DFT results

ordered LiBr0.5Cl0.5 [P4/mmm] by WC (remark: doubtful: it includes the strain energy of another functional's geometry) → E_mix (ref. LiBr and LiCl, both Fm-3m) 15.37 meV/atom